Simulation summary

[r2SCAN+rVV10] 2D GeSe (monolayer, SnS prototype), at -2% biaxial strain, uniform polarization reversal at fixed lattice, s is the path length over all atoms (remark: not checked against measurements): polar cation displacement in the armchair direction at s = 0.14 Å = 0.47 Å, polar cation displacement in the armchair direction at s = 0.36 Å = 0.31 Å, polar cation displacement in the armchair direction at s = 0.55 Å = 0.17 Å, polar cation displacement in the armchair direction at s = 0.76 Å = 0.04 Å, polar cation displacement in the armchair direction at s = 0.98 Å = 0.00 Å